Calculated properties

compound  space group  system  functional  result
Ti₂ZnGa  P4/mmm  Pb-on-Ga substitution, 1/8 substitution  DFT (LDA)  density of states within about 0.4 eV of the Fermi level 0.880 states/eV per atom
Cu₂ZnSiSe₄  Fmm2  -  PET-OMAD-S+D3(BJ) (machine-learned potential)  volume 20.1 Å³/atom